| formula | space group | case | method | remark | result |
|---|---|---|---|---|---|
| zinc-blende GaP | F4̄3m | Vac_P-N_P pair, charge -1, C1 symmetry, local vibrational mode: the 2nd highest of 3 | r2SCAN | - | harmonic vibrational frequency 487 cm-1; vibrational wavenumber in the harmonic approximation using a cell with 64 sites and a single k point 495 cm-1; harmonic LVM frequency (defect nitrogen as ¹⁵N instead of ¹⁴N) 472 cm-1 |
| amorphous In-Ga oxide (In:Ga = 3:1) | - | In atom (bonded to 6 O; 3.74 Å from the defect) at interstitial H (charge -1; as H on metal; nearest metals In at 1.7 Å, In at 2.1 Å, In at 2.9 Å, Ga at 3.0 Å and In at 3.6 Å) | r2SCAN | such values missed their lab check, which had only other elements; a learned potential made the glass; usually not the lowest form at this charge; includes a lasting rearrangement of the glass | ¹¹⁵In nuclear quadrupole coupling constant (C_Q) -241 MHz; quadrupolar asymmetry parameter ηQ 0.74 |
| a free-standing (001) film of 6 cation layers cut from monoclinic (P21/c) ZrO2 | - | 2×1 cell, bare, doped with 2 Dy for Zr and 1 O vacancy per 54 Å² cell, dopants in the outermost cation layer | LDA on r2SCAN+rVV10 geometries | the same calculation in r2SCAN+rVV10 missed its lab check; includes the doped film's leaving its phase with the dopants in the middle | segregation energy per Dy atom from the film center, negative if favored -0.256 eV per Dy |
| isolated slab with 6 metal-atom layers built from bulk ferroelectric Pca21 HfO₂ in the (100) orientation | - | c is the polar axis, 1×2 cell, bare, 2 Nd substituting Hf plus 1 missing O per 51 Å² cell, in the film's middle layers | r2SCAN on r2SCAN+rVV10 geometries | not checked against measurements; the doped film is only metastable; includes a rearrangement of a face | solution energy of Nd taking up hexagonal Nd₂O₃ and giving off monoclinic HfO₂ 0.844 eV per Nd; doping-induced change in vacuum-level offset (absolute value) 0.77 eV |
| amorphous gallium-zinc oxide (2:1 Ga:Zn) | - | O atom (bonded to 2 Ga and 1 Zn; 3.41 Å from the defect) at interstitial H (charge -1; as a hydroxyl; nearest metals Zn at 2.3 Å, Ga at 2.5 Å, Ga at 3.1 Å, Zn at 3.4 Å and Ga at 3.4 Å) | r2SCAN | such values missed their lab check; a learned potential made the glass; metals trap two of the electrons | oxygen-17 quadrupolar coupling C_Q 4.30 MHz; quadrupolar asymmetry parameter ηQ 0.20 |
| amorphous gallium-zinc oxide (1:5 Ga:Zn) | - | O atom (bonded to 1 Ga and 3 Zn; 3.07 Å from the defect) at an O vacancy (charge 0; the missing O was bonded to 1 Ga and 3 Zn; nearest metals Zn at 1.5 Å, Zn at 1.6 Å, Zn at 1.6 Å, Ga at 2.6 Å and Zn at 3.2 Å) | LAK on r2SCAN geometries | such values missed their lab check; a learned potential made the glass | oxygen-17 quadrupolar coupling C_Q -2.85 MHz |
| monoclinic HfO₂ | - | Hᵢ-W_Hf pair, net spin moment: 1 μB for charge +2, 2 μB for charge +1, metastable defect configuration for charge +1 | HISS | the pair isn't bound at some charges | mass-weighted atomic displacement between the relaxed +2 and +1 charge states 1.67 amu^½ Å; largest single-atom relaxation between charge states +2 and +1 0.11 Å |
| pristine MgO(100) | - | C atom (bonded to H, O and 2 C) of intact adsorbed AlMe2(OiPr), adsorbate coverage of 0.71 per nm² | HSE06 ΔSCF on r2SCAN+rVV10 geometries | not checked against measurements | C 1s BE shift from gas-phase DMAI (reference atom: C bonded to H, O and 2 C) -0.96 eV |